Calculated properties

r²SCAN+rVV10 gives a short-circuited Rh(001)/KNbO₃(001)/Rh(001) capacitor with a tetragonal P4mm film (17 cation planes thick, ending in NbO2, fcc Rh strained to fit the film, abrupt single-domain model, planes counted from the interface that the polarization points away from) (remark: not checked against measurements) a layer-averaged cation Bader charge (cation layer 1) of 2.56 e, a layer-averaged cation Bader charge (cation layer 2) of 0.83 e, a layer-averaged cation Bader charge (cation layer 3) of 2.85 e, a layer-averaged cation Bader charge (cation layer 4) of 0.83 e, a layer-averaged cation Bader charge (cation layer 5) of 2.86 e and a layer-averaged cation Bader charge (cation layer 6) of 0.83 e.
r²SCAN+rVV10 gives a shorted metal-ferroelectric-metal structure of Pca2_1 ZrO₂(001) with Ru(0001) as top and bottom electrodes (8 cation planes thick, hcp Ru strained to fit the film, abrupt single-domain model, polarization counted from cubic fluorite, planes counted from the interface that the polarization points away from) (remark: not checked against measurements; the electrode is strained by up to 5.5%) a layer-averaged cation Bader charge (cation layer 1) of 2.58 e, a layer-averaged cation Bader charge (cation layer 2) of 2.68 e, a layer-averaged cation Bader charge (cation layer 3) of 2.68 e, a layer-averaged cation Bader charge (cation layer 4) of 2.68 e, a layer-averaged cation Bader charge (cation layer 5) of 2.68 e and a layer-averaged cation Bader charge (cation layer 6) of 2.68 e.
r²SCAN+rVV10 gives a shorted capacitor of wurtzite Al0.67Sc0.33N (0001) between Al(111) electrodes (8 cation planes thick, ordered alloy with zigzag chains of the rarer cation, fcc Al strained to fit the film, abrupt single-domain model, with 1/3 F added for each outermost cation at its top interface, polarized away from the top interface, planes counted from the interface that the polarization points away from) (remark: not checked against measurements; an electrode reconstructed) a layer-averaged cation Bader charge (cation layer 1) of 2.23 e, a layer-averaged cation Bader charge (cation layer 2) of 2.23 e, a layer-averaged cation Bader charge (cation layer 3) of 2.23 e, a layer-averaged cation Bader charge (cation layer 4) of 2.23 e, a layer-averaged cation Bader charge (cation layer 5) of 2.23 e and a layer-averaged cation Bader charge (cation layer 6) of 2.23 e.
r²SCAN+rVV10 gives a shorted metal-ferroelectric-metal structure of Pca2_1 Hf₀.₅Zr₀.₅O₂(001) with Mo(110) as top and bottom electrodes (8 cation planes thick, ordered alloy, bcc Mo strained to fit the film, abrupt single-domain model, polarization counted from cubic fluorite, with 1/2 O added and 1/2 H added for each outermost cation at its top interface, polarized toward the top interface, planes counted from the interface that the polarization points away from) (remark: not checked against measurements) a layer-averaged cation Bader charge (cation layer 1) of 2.45 e, a layer-averaged cation Bader charge (cation layer 2) of 2.67 e, a layer-averaged cation Bader charge (cation layer 3) of 2.67 e, a layer-averaged cation Bader charge (cation layer 4) of 2.67 e, a layer-averaged cation Bader charge (cation layer 5) of 2.67 e and a layer-averaged cation Bader charge (cation layer 6) of 2.67 e.
r²SCAN+rVV10 gives a short-circuited Al(001)/PbTiO₃(001)/Al(001) capacitor with a tetragonal P4mm film (17 cation planes thick, ending in PbO, fcc Al strained to fit the film, abrupt single-domain model, planes counted from the interface that the polarization points away from) (remark: not checked against measurements) a layer-averaged cation Bader charge (cation layer 1) of 1.30 e, a layer-averaged cation Bader charge (cation layer 2) of 2.28 e, a layer-averaged cation Bader charge (cation layer 3) of 1.43 e, a layer-averaged cation Bader charge (cation layer 4) of 2.29 e, a layer-averaged cation Bader charge (cation layer 5) of 1.43 e and a layer-averaged cation Bader charge (cation layer 6) of 2.29 e.
r²SCAN+rVV10 predicts that a shorted metal-ferroelectric-metal structure of Pca2_1 Hf₀.₅Zr₀.₅O₂(001) with W(110) as top and bottom electrodes (8 cation planes thick, ordered alloy, bcc W strained to fit the film, abrupt single-domain model, polarization counted from cubic fluorite, with 1/2 O removed and 1/2 N added for each outermost cation at its top interface, polarized away from the top interface, planes counted from the interface that the polarization points away from) (remark: not checked against measurements) has a layer-averaged cation Bader charge (cation layer 1) of 2.44 e, a layer-averaged cation Bader charge (cation layer 2) of 2.67 e, a layer-averaged cation Bader charge (cation layer 3) of 2.67 e, a layer-averaged cation Bader charge (cation layer 4) of 2.67 e, a layer-averaged cation Bader charge (cation layer 5) of 2.67 e and a layer-averaged cation Bader charge (cation layer 6) of 2.67 e.
r²SCAN+rVV10 gives a shorted capacitor of monoclinic (P21/c) HfO2 (001) between Si-ended CoSi2(001) electrodes (8 cation planes thick, clamped to the polar phase's lattice, twofold axis a along the polar phase's long axis, fluorite-type CoSi2 strained to fit the film, abrupt single-domain model, planes counted from an interface, mean of both sides) (remark: not checked against measurements; the electrode is strained by up to 5.6%) a layer-averaged cation Bader charge (cation layer 1) of 2.47 e, a layer-averaged cation Bader charge (cation layer 2) of 2.65 e, a layer-averaged cation Bader charge (cation layer 3) of 2.65 e and a layer-averaged cation Bader charge (cation layer 4) of 2.65 e.
r²SCAN+rVV10 gives a parallel-plate capacitor of wurtzite-type AlN(0001) with both Al(111) plates grounded (8 cation planes thick, fcc Al strained to fit the film, abrupt single-domain model, polarized from bottom to top, with one N moved from the film's outermost layer into the electrode at the top interface, one per 58 Å², neutral cell, planes counted from the interface that the polarization points away from) (remark: not checked against measurements; an electrode reconstructed) a layer-averaged cation Bader charge (cation layer 1) of 2.40 e, a layer-averaged cation Bader charge (cation layer 2) of 2.40 e, a layer-averaged cation Bader charge (cation layer 3) of 2.40 e, a layer-averaged cation Bader charge (cation layer 4) of 2.40 e, a layer-averaged cation Bader charge (cation layer 5) of 2.40 e and a layer-averaged cation Bader charge (cation layer 6) of 2.40 e.
r²SCAN+rVV10 gives FE HfO₂ (orthorhombic, Pca21, (001) orientation) contacted on both sides by TaN(001) electrodes shorted together (8 cation planes thick, rock-salt TaN strained to fit the film, abrupt single-domain model, polarization counted from cubic fluorite, planes counted from the interface that the polarization points away from) (remark: not checked against measurements; the electrode is strained by up to 6.4%; an electrode reconstructed) a layer-averaged cation Bader charge (cation layer 1) of 2.49 e, a layer-averaged cation Bader charge (cation layer 2) of 2.66 e, a layer-averaged cation Bader charge (cation layer 3) of 2.66 e, a layer-averaged cation Bader charge (cation layer 4) of 2.66 e, a layer-averaged cation Bader charge (cation layer 5) of 2.66 e and a layer-averaged cation Bader charge (cation layer 6) of 2.66 e.
r²SCAN+rVV10 gives a shorted capacitor of tetragonal (P4mm) BaTiO3 (001) between MoO2-ended SrMoO3(001) electrodes (17 cation planes thick, ending in BaO, cubic perovskite SrMoO3 strained to fit the film, abrupt single-domain model, planes counted from the interface that the polarization points away from) (remark: not checked against measurements) a layer-averaged cation Bader charge (cation layer 1) of 1.56 e, a layer-averaged cation Bader charge (cation layer 2) of 2.28 e, a layer-averaged cation Bader charge (cation layer 3) of 1.56 e, a layer-averaged cation Bader charge (cation layer 4) of 2.30 e, a layer-averaged cation Bader charge (cation layer 5) of 1.56 e and a layer-averaged cation Bader charge (cation layer 6) of 2.30 e.
r²SCAN+rVV10 gives wurtzite AlN(0001) sandwiched between short-circuited B-terminated TiB₂(0001) electrodes (8 cation planes thick, AlB2-type TiB2 strained to fit the film, abrupt single-domain model, planes counted from the interface that the polarization points away from) (remark: not checked against measurements) a layer-averaged cation Bader charge (cation layer 1) of 2.40 e, a layer-averaged cation Bader charge (cation layer 2) of 2.40 e, a layer-averaged cation Bader charge (cation layer 3) of 2.40 e, a layer-averaged cation Bader charge (cation layer 4) of 2.40 e, a layer-averaged cation Bader charge (cation layer 5) of 2.40 e and a layer-averaged cation Bader charge (cation layer 6) of 2.40 e.
r²SCAN+rVV10 gives the SrRuO₃(001)/wz-AlN(0001)/SrRuO₃(001) heterostructure in short circuit with RuO₂ electrode termination at both interfaces (8 cation planes thick, cubic perovskite SrRuO3 strained to fit the film, single domain, planes counted from the interface that the polarization points away from) (remark: not checked against measurements; an electrode reconstructed; an interface reacted) a layer-averaged cation Bader charge (cation layer 1) of 2.42 e, a layer-averaged cation Bader charge (cation layer 2) of 2.40 e, a layer-averaged cation Bader charge (cation layer 3) of 2.40 e, a layer-averaged cation Bader charge (cation layer 4) of 2.40 e, a layer-averaged cation Bader charge (cation layer 5) of 2.40 e and a layer-averaged cation Bader charge (cation layer 6) of 2.40 e.
r²SCAN+rVV10 gives a hexagonal wurtzite Al₀.₇₅Sc₀.₂₅N(0001) slab between the Si-terminated (111) surfaces of two NiSi₂ electrodes shorted together (8 cation planes thick, ordered alloy with zigzag chains of the rarer cation, fluorite-type NiSi2 strained to fit the film, abrupt single-domain model, planes counted from the interface that the polarization points away from) (remark: not checked against measurements) a layer-averaged cation Bader charge (cation layer 1) of 2.25 e, a layer-averaged cation Bader charge (cation layer 2) of 2.26 e, a layer-averaged cation Bader charge (cation layer 3) of 2.26 e, a layer-averaged cation Bader charge (cation layer 4) of 2.26 e, a layer-averaged cation Bader charge (cation layer 5) of 2.26 e and a layer-averaged cation Bader charge (cation layer 6) of 2.26 e.
r²SCAN+rVV10 predicts that a shorted capacitor of wurtzite AlN (0001) between Cu(110) electrodes (8 cation planes thick, fcc Cu strained to fit the film, abrupt single-domain model, planes counted from the interface that the polarization points away from) (remark: not checked against measurements) has a layer-averaged cation Bader charge (cation layer 1) of 2.41 e, a layer-averaged cation Bader charge (cation layer 2) of 2.41 e, a layer-averaged cation Bader charge (cation layer 3) of 2.41 e, a layer-averaged cation Bader charge (cation layer 4) of 2.41 e, a layer-averaged cation Bader charge (cation layer 5) of 2.41 e and a layer-averaged cation Bader charge (cation layer 6) of 2.41 e.
r²SCAN+rVV10 gives a shorted metal-ferroelectric-metal structure of Pca2_1 Hf₀.₅Zr₀.₅O₂(111) with Ru(0001) as top and bottom electrodes (6 cation planes thick, ordered alloy, hcp Ru strained to fit the film, abrupt single-domain model, polarization counted from cubic fluorite, with 1/2 F added for each outermost cation at its top interface, polarized away from the top interface, planes counted from the interface that the polarization points away from) (remark: not checked against measurements) a layer-averaged cation Bader charge (cation layer 1) of 2.67 e, a layer-averaged cation Bader charge (cation layer 2) of 2.67 e, a layer-averaged cation Bader charge (cation layer 3) of 2.67 e, a layer-averaged cation Bader charge (cation layer 4) of 2.67 e, a layer-averaged cation Bader charge (cation layer 5) of 2.67 e and a layer-averaged cation Bader charge (cation layer 6) of 2.52 e.
r²SCAN+rVV10 gives a shorted capacitor of wurtzite GaN (0001) between N-ended HfN(111) electrodes (8 cation planes thick, rock-salt HfN strained to fit the film, abrupt single-domain model, planes counted from the interface that the polarization points away from) (remark: not checked against measurements; an electrode reconstructed) a layer-averaged cation Bader charge (cation layer 1) of 1.59 e, a layer-averaged cation Bader charge (cation layer 2) of 1.62 e, a layer-averaged cation Bader charge (cation layer 3) of 1.62 e, a layer-averaged cation Bader charge (cation layer 4) of 1.62 e, a layer-averaged cation Bader charge (cation layer 5) of 1.62 e and a layer-averaged cation Bader charge (cation layer 6) of 1.62 e.
r²SCAN+rVV10 predicts that a short-circuited Pt(001)/PbTiO₃(001)/Pt(001) capacitor with a tetragonal P4mm film (17 cation planes thick, ending in TiO2, fcc Pt strained to fit the film, abrupt single-domain model, with Zr in place of all the outermost cations at its top interface, polarized toward the top interface, planes counted from the interface that the polarization points away from) (remark: not checked against measurements) has a layer-averaged cation Bader charge (cation layer 1) of 2.23 e, a layer-averaged cation Bader charge (cation layer 2) of 1.43 e, a layer-averaged cation Bader charge (cation layer 3) of 2.28 e, a layer-averaged cation Bader charge (cation layer 4) of 1.42 e, a layer-averaged cation Bader charge (cation layer 5) of 2.28 e and a layer-averaged cation Bader charge (cation layer 6) of 1.42 e.
r²SCAN+rVV10 gives a shorted capacitor of wurtzite Al0.67Sc0.33N (0001) between V-ended VN(111) electrodes (8 cation planes thick, ordered alloy with zigzag chains of the rarer cation, rock-salt VN strained to fit the film, abrupt single-domain model, planes counted from the interface that the polarization points away from) (remark: not checked against measurements; an electrode reconstructed) a layer-averaged cation Bader charge (cation layer 1) of 2.16 e, a layer-averaged cation Bader charge (cation layer 2) of 2.23 e, a layer-averaged cation Bader charge (cation layer 3) of 2.23 e, a layer-averaged cation Bader charge (cation layer 4) of 2.23 e, a layer-averaged cation Bader charge (cation layer 5) of 2.23 e and a layer-averaged cation Bader charge (cation layer 6) of 2.23 e.
r²SCAN+rVV10 predicts that a shorted capacitor of polar (Pca21) HfO2 (001) between Nb(110) electrodes (8 cation planes thick, bcc Nb strained to fit the film, abrupt single-domain model, polarization counted from cubic fluorite, planes counted from the interface that the polarization points away from) (remark: not checked against measurements) has a layer-averaged cation Bader charge (cation layer 1) of 2.35 e, a layer-averaged cation Bader charge (cation layer 2) of 2.65 e, a layer-averaged cation Bader charge (cation layer 3) of 2.65 e, a layer-averaged cation Bader charge (cation layer 4) of 2.65 e, a layer-averaged cation Bader charge (cation layer 5) of 2.66 e and a layer-averaged cation Bader charge (cation layer 6) of 2.66 e.
r²SCAN+rVV10 gives a hexagonal wurtzite Al₀.₇₅Sc₀.₂₅N(0001) slab between the Zr-terminated (111) surfaces of two ZrN electrodes shorted together (8 cation planes thick, ordered alloy with zigzag chains of the rarer cation, rock-salt ZrN strained to fit the film, abrupt single-domain model, planes counted from the interface that the polarization points away from) (remark: not checked against measurements) a layer-averaged cation Bader charge (cation layer 1) of 2.20 e, a layer-averaged cation Bader charge (cation layer 2) of 2.26 e, a layer-averaged cation Bader charge (cation layer 3) of 2.26 e, a layer-averaged cation Bader charge (cation layer 4) of 2.27 e, a layer-averaged cation Bader charge (cation layer 5) of 2.27 e and a layer-averaged cation Bader charge (cation layer 6) of 2.27 e.
r²SCAN+rVV10 gives a shorted capacitor of polar (Pca21) Hf0.5Zr0.5O2 (001) between Si-ended CoSi2(001) electrodes (16 cation planes thick, ordered alloy, fluorite-type CoSi2 strained to fit the film, abrupt single-domain model, polarization counted from cubic fluorite, planes counted from the interface that the polarization points away from) (remark: not checked against measurements; the electrode is strained by up to 5.1%) a layer-averaged cation Bader charge (cation layer 1) of 2.58 e, a layer-averaged cation Bader charge (cation layer 2) of 2.67 e, a layer-averaged cation Bader charge (cation layer 3) of 2.67 e, a layer-averaged cation Bader charge (cation layer 4) of 2.67 e, a layer-averaged cation Bader charge (cation layer 5) of 2.67 e and a layer-averaged cation Bader charge (cation layer 6) of 2.67 e.
r²SCAN+rVV10 gives an MFM capacitor of tetragonal (P4mm) BaTiO₃ (001) with its Ni-terminated NiAl(001) top and bottom electrodes shorted (17 cation planes thick, ending in BaO, CsCl-type NiAl strained to fit the film, abrupt single-domain model, planes counted from the interface that the polarization points away from) (remark: not checked against measurements) a layer-averaged cation Bader charge (cation layer 1) of 1.46 e, a layer-averaged cation Bader charge (cation layer 2) of 2.28 e, a layer-averaged cation Bader charge (cation layer 3) of 1.56 e, a layer-averaged cation Bader charge (cation layer 4) of 2.29 e, a layer-averaged cation Bader charge (cation layer 5) of 1.56 e and a layer-averaged cation Bader charge (cation layer 6) of 2.29 e.
r²SCAN+rVV10 gives a short-circuited TaC(111)/ZrO₂(001)/TaC(111) capacitor with a polar Pca2_1 film and C-terminated electrodes (8 cation planes thick, rock-salt TaC strained to fit the film, abrupt single-domain model, polarization counted from cubic fluorite, planes counted from the interface that the polarization points away from) (remark: not checked against measurements; an electrode reconstructed) a layer-averaged cation Bader charge (cation layer 1) of 2.59 e, a layer-averaged cation Bader charge (cation layer 2) of 2.68 e, a layer-averaged cation Bader charge (cation layer 3) of 2.68 e, a layer-averaged cation Bader charge (cation layer 4) of 2.68 e, a layer-averaged cation Bader charge (cation layer 5) of 2.68 e and a layer-averaged cation Bader charge (cation layer 6) of 2.68 e.
r²SCAN+rVV10 predicts that a short-circuited Pt(111)/HfO₂(111)/Pt(111) capacitor with the film in the ferroelectric Pca2_1 phase (6 cation planes thick, fcc Pt strained to fit the film, abrupt single-domain model, polarization counted from cubic fluorite, planes counted from the interface that the polarization points away from) (remark: not checked against measurements; an electrode reconstructed) has a layer-averaged cation Bader charge (cation layer 1) of 2.61 e, a layer-averaged cation Bader charge (cation layer 2) of 2.66 e, a layer-averaged cation Bader charge (cation layer 3) of 2.66 e, a layer-averaged cation Bader charge (cation layer 4) of 2.66 e, a layer-averaged cation Bader charge (cation layer 5) of 2.66 e and a layer-averaged cation Bader charge (cation layer 6) of 2.58 e.